When a neutral O interstitial defect (O_i) in Fe4CoAl5 in P4/mmm (40-atom supercell, elemental reference states) is calculated with DFT-r2SCAN (remark: doubtful), the formation energy is -2.35 eV.

We ran DFT-r2SCAN on a neutral vacancy on the Mg sublattice (VMg) (next to 4 Ga and 8 Mg) in Mg6GaSn in P4/mmm (32-atom supercell, elemental reference states) and found that its formation energy is 0.60 eV.

We ran PET-OMat-S (machine-learned potential) on a neutral Y antisite on the Co site (YCo) in Mg3Y2Co2 in Cmmm (35-atom supercell, elemental reference states) and found that its formation energy is 1.99 eV.

We ran DFT-r2SCAN on a neutral Li antisite on the Te site (LiTe) (next to 2 Bi, 3 Li and 1 Y) in Li2YBiTe4 in P2/m (32-atom supercell, elemental reference states) and found that its formation energy is 1.57 eV.

We ran DFT-PBEsol on a neutral vacancy on the Si sublattice (VSi) (3-fold site) in CaLa2Cu4Si4 in Immm (33-atom supercell, elemental reference states) and found that its formation energy is 2.35 eV.

We ran DFT (LDA) on a neutral F vacancy (next to 1 La and 1 Mn) in LaMnF5 in C2/c (28-atom cell, from the pure elements) (remark: not the ground state; doubtful: it includes the strain energy of another functional's geometry) and found that its formation energy is 6.47 eV.

We ran r2SCAN+rVV10 on a neutral vacancy on the Cl sublattice (VCl) in ReOCl4 in I4 (30-atom supercell, elemental reference states) and found that its formation energy is 1.98 eV.

We ran DFT-r2SCAN on a neutral Ir vacancy in Hf2Cr3Ir in P63/mmc (36-atom cell, from the pure elements) and found that its formation energy is 5.30 eV.

We ran BEEF-vdW on a neutral As vacancy in CaGa2As2O7 in R32 (36-atom cell, from the pure elements) (remark: doubtful: it includes the strain energy of another functional's geometry) and found that its formation energy is 6.90 eV.

We ran r2SCAN+SOC on a neutral vacancy on the Pd sublattice (VPd) (5-fold site) in CaPd2GeSi in P4/nmm (30-atom supercell, elemental reference states) (remark: doubtful: it includes the strain energy of another functional's geometry) and found that its formation energy is 1.57 eV.

We ran r2SCAN+D3(BJ) on a neutral Nb vacancy in Nb2WS5Se in Cm (36-atom cell, from the pure elements) and found that its formation energy is 6.63 eV.

When a neutral Hf vacancy in Hf2TiPt9 in P4/mmm (48-atom cell, from the pure elements) is calculated with PET-OMat-S (machine-learned potential), the formation energy is 3.59 eV.

When a neutral Li interstitial defect (Li_i) in Ga6N3P2As in Pm (24-atom supercell, elemental reference states) is calculated with r2SCAN+D4, the formation energy is 0.52 eV.

We ran DFT-HSE06 on a neutral C interstitial defect (C_i) in Ti3RhZn2 in P4mm (24-atom supercell, elemental reference states) (remark: doubtful: it includes the strain energy of another functional's geometry) and found that its formation energy is -0.07 eV.

We ran SOGGA on a neutral Au vacancy in AgAuAl2O4 in P-6m2 (32-atom cell, from the pure elements) and found that its formation energy is 0.28 eV.

We ran BEEF-vdW on a neutral vacancy on the P sublattice (VP) (site 4 of 5) in a sheet of AsP5 (30-site supercell, μ_As at the As-rich limit) and found that its formation energy is 1.61 eV.

We ran SevenNet-0 (machine-learned potential) on a neutral Nb interstitial (Nb_i) in Nb10Sn7 in P-31m (34-site supercell, μ_Sn at the Sn-rich limit) and found that its formation energy is -0.30 eV.

When a neutral vacancy on the Zn sublattice (VZn) (site 2 of 2) in MgCdZn4O6 in P3 (36-atom supercell, elemental reference states) is calculated with DFT-r2SCAN, the formation energy is 6.66 eV.

We ran DFT-PBEsol on a neutral vacancy on the Mg sublattice (VMg) in MgCdZn2O4 in I-42m (32-atom supercell, elemental reference states) and found that its formation energy is 8.26 eV.

We ran TM on a neutral Ir vacancy in IrBiTe in P213 (48-atom cell, from the pure elements) (remark: doubtful: it includes the strain energy of another functional's geometry) and found that its formation energy is 1.75 eV.

We ran DFT-HSE06 on a neutral Li-on-Zr antisite (site 2 of 2) in LiZr3 in I4/mmm (32-atom cell, Zr-rich) (remark: doubtful: it includes the strain energy of another functional's geometry) and found that its formation energy is -0.30 eV.

We ran PET-OMat-S (machine-learned potential) on a neutral vacancy on the Co sublattice (VCo) (next to 9 Co and 5 Fe) in FeCo3 in P4/nmm (32-site supercell, μ_Fe at the Fe-rich limit) and found that its formation energy is 1.43 eV.

When a neutral Al vacancy (8-fold site) in HfTiCo2Cu2Al2 in P-4m2 (32-atom cell, from the pure elements) is calculated with DFT-r2SCAN, the formation energy is 3.49 eV.

We ran DFT-PBEsol on a neutral In vacancy (next to 4 As) in InAlAsSb in Cm (32-atom cell, from the pure elements) (remark: doubtful) and found that its formation energy is 3.11 eV.

When a neutral vacancy on the O sublattice (VO) (4-fold site) in Pm2O3 in P-3m1 (30-site supercell, μ_O at the O-rich limit) is calculated with mBEEF (remark: doubtful: it includes the strain energy of another functional's geometry), the formation energy is 6.86 eV.

We ran PET-OMat-S (machine-learned potential) on a neutral vacancy on the N sublattice (VN) (site 4 of 6) in ZrTi4NbN6 in P3m1 (48-atom supercell, elemental reference states) (remark: doubtful: the cells may differ in a second way, such as a distortion that only some of them made, so their differences needn't come from the stated change) and found that its formation energy is 2.58 eV.

We ran DFT-r2SCAN on a neutral Ac interstitial (Ac_i) in AcHgO6I in P312 (27-atom supercell, elemental reference states) and found that its formation energy is -2.45 eV.

When a neutral Mg-on-Sc antisite in MgSc2InN in P4/mmm (30-atom cell, from the pure elements) is calculated with DFT-r2SCAN, the formation energy is 1.54 eV.

We ran TPSS on a neutral H interstitial defect (H_i) in Ti3Zn2N in P4_132 (24-atom supercell, elemental reference states) (remark: doubtful: it includes the strain energy of another functional's geometry) and found that its formation energy is -0.28 eV.

We ran DFT-r2SCAN on a neutral Rb interstitial (Rb_i) in Rb2CrF6 in Fm-3m (36-atom supercell, elemental reference states) (remark: doubtful: the reference from which the result counts may be unsound) and found that its formation energy is -4.33 eV.

When a neutral vacancy on the As sublattice (VAs) in Al3P2As in P3m1 (24-atom supercell, elemental reference states) is calculated with DFT-PBEsol (remark: doubtful), the formation energy is 3.71 eV.

We ran DFT-r2SCAN on a neutral N interstitial defect (N_i) in Ni8Al in I4/mmm (27-site supercell, μ_Ni at the Ni-rich limit) and found that its formation energy is 1.09 eV.